Calculated properties

- clean m-ZrO2(-111), O atom (bonded to H and C, and to Zr of the surface; donating an H bond to O) of intact adsorbed acetylacetone (enol), adsorption density 0.75 nm⁻²: PBEsol ΔSCF on r2SCAN+rVV10 geometries (remark: its lab check passed, but had no case like this; at best metastable, as a reacted form is lower) O 1s XPS binding energy referred to the vacuum level of the surface before adsorption and calibrated to a single measured peak 537.83 eV, O 1s relative binding energy (substrate line set to zero) 2.49 eV
- the gas-phase reaction TeH(iPr) → TeH2 + propene: transition-state theory on ωB97M(2)//PBE0-D3(BJ) (remark: not checked against measurements) decadic logarithm of k∞ in s⁻¹ at a temperature of 200 °C -10.0, decadic logarithm of k∞ in s⁻¹ at a temperature of 300 °C -5.8, decadic logarithm of k∞ in s⁻¹ at a temperature of 400 °C -2.8
- hydrogen-covered silicon (001)-2×1 surface containing nonrebonded SB steps, reaction SiHSiH3(g) + H* → SiH2(SiH3)* (insertion in a surface bond) at a surface Si atom at a step's edge, A = 4.73 nm² per surface cell: ωB97M-V//r2SCAN+rVV10 with a CCSD(T) cluster correction (remark: not checked against measurements; a structure isn't fully relaxed) reaction energy ΔE, separated reactants → product -2.42 eV
- gas-phase dissociative electron attachment e⁻ + Et2S2 → CH3CH2S⁻ + CH3CH2S, parent molecule: diethyl disulfide: CCSD(T)//ωB97X-D3(BJ) (remark: not checked against measurements) thermochemical threshold E_th(0 K) 0.86 eV
- alpha-O2Te, P_i center: HSE06 hybrid DFT (remark: this charge state isn't settled) nearest-neighbour distance d_NN of P (neighbour: O), charge +5 1.52 angstrom, nearest-neighbour distance d_NN of P (neighbour: O), charge +3 1.51 angstrom, nearest-neighbour distance d_NN of P (neighbour: O), charge +1 1.54 angstrom, nearest-neighbour distance d_NN of P (neighbour: O), charge -1 1.55 angstrom
- Ce-alloyed polar Pca2₁ ZrO2 with Ce on 6.25% of cation sites, relaxed lattice parameters and positions (zero stress), one Zr30Ce2O64 SQS, no configurational averaging: r2SCAN+rVV10 CN_eff(Ce) 6.7, mean bond distance of Ce to its bonded neighbours 2.265 angstrom, CN_eff(Zr) 6.7, mean bond distance of Zr to its bonded neighbours 2.149 angstrom, CN_eff(O) 3.4, mean bond distance of O to its bonded neighbours 2.153 angstrom
- amorphous InGaZnO4 of low density (5.24 g/cm³), H atom (neighbours Ga at 1.59 Å (which has 4 O); nearest O at 2.83 and 2.85 Å) at an O vacancy holding one H (charge 0; as H on metal; the missing O was bonded to 2 Ga and 1 Zn; nearest metals Ga at 1.8 Å, Ga at 2.0 Å, Zn at 2.3 Å, In at 3.4 Å and In at 3.9 Å): r2SCAN meta-GGA (remark: not checked against measurements; a learned potential made the glass; it may ionize in a larger cell; this form is never the stable one in HSE06) A_iso(¹H) 67.3 MHz, ¹H hyperfine interaction along the principal axis of weakest coupling 60.6 MHz, intermediate-magnitude principal value of the ¹H hyperfine tensor 62.2 MHz, ¹H hyperfine interaction along the principal axis of strongest coupling 79.0 MHz
- amorphous sp²-bonded BN, one Xe atom, at one cell's lowest site, centred 3.09 Å from the nearest atom of the undisturbed glass, closest contact Xe to B 3.20 Å: r2SCAN on r2SCAN+rVV10 geometries (remark: not checked against measurements; the glass is a bond-switching model) solution energy E_sol (gas-phase reference, negative = bound) 0.33 eV
- elementary step CH3N* + * → CH2N* + H* on Ru(10-15): rev-vdW-DF2 (remark: this method missed its lab check) reaction barrier measured from the adsorbed reactant 0.63 eV
- a Si dangling bond (backed by three N) near the interface of Si3N4 on the polar faces of GaN, 5.1 Å into the amorphous Si3N4 from interface 2, the N face, (000-1), of GaN against Si3N4, total charge 0, reaction: Si• + HF → Si-F + H: RPBE (remark: one path at one site in one model; not checked against measurements) formation energy of the final state from the neutral dangling bond and gas-phase HF 0.30 eV, reaction energy for infinitely separated reactants and products -0.07 eV
- a-HfO2 (6.7 OH/nm²), reaction O-H* + Ru(EtCp)2 → O-Ru(EtCp)* + EtCpH (Ru(EtCp)2 = bis(ethylcyclopentadienyl)ruthenium) at a full inhibitor layer of 3-hexyne (bound by hexyne + H* → C6H11*; 2.5 per nm²), less one molecule per cell,, 1.19 nm² supercell, gas pressure 10 Pa: transition-state theory on r2SCAN+rVV10 (remark: not checked against measurements; crowded by its periodic images; from a constrained structure, not a true saddle; one patch of a glass that a learned potential made; with estimated vibrations) base-10 logarithm of the per-site net rate in s⁻¹ at 150 °C, assuming no competing reactions -19.3, base-10 logarithm of the per-site net rate in s⁻¹ at 250 °C, assuming no competing reactions -15.8, base-10 logarithm of the per-site net rate in s⁻¹ at 350 °C, assuming no competing reactions -13.5
- monoclinic (P21/c) HfO2 with Ce on 6.25% of the cation sites, clamped to the polar phase's (111) plane at -1% biaxial strain, in its own lowest orientation, one quasi-random Hf30Ce2O64 cell: r2SCAN+rVV10 (remark: the monoclinic phase is strongly distorted) CN_eff(Ce) 6.4, mean bond distance of Ce to its bonded neighbours 2.249 angstrom, CN_eff(Hf) 6.3, mean bond distance of Hf to its bonded neighbours 2.113 angstrom, CN_eff(O) 3.2, mean bond distance of O to its bonded neighbours 2.123 angstrom